Simulation summary

shorted parallel-plate capacitor made of (0001)-oriented WZ Al0.67Sc0.33N and (111)-oriented, titanium-terminated TiN electrodes, 8 cation planes thick, ordered alloy with zigzag chains of the rarer cation, rock-salt TiN strained to fit the film, single domain, with 1/3 N added for each outermost cation at its top interface, polarized toward the top interface; r2SCAN+rVV10 (remark: not checked against measurements; the electrode is strained by up to 5.6%; includes any change in the interface's reconstruction); energy change from the stoichiometric interface (relative to N2 at 0 K, uncorrected) -2.47 eV per N added
shorted MIM capacitor with a wurtzite Al0.67Sc0.33N(0001) dielectric and Pt(111) electrodes, 8 cation planes thick, ordered alloy with zigzag chains of the rarer cation, fcc Pt strained to fit the film, abrupt single-domain model, with 2/3 N added for each outermost cation at its top interface, polarized away from the top interface; PBEsol with a finer k-mesh on r2SCAN+rVV10 geometries (remark: not checked against measurements; an electrode reconstructed; includes any change in the interface's reconstruction); energy change from the stoichiometric interface (relative to N2 at 0 K, uncorrected) 1.04 eV per N added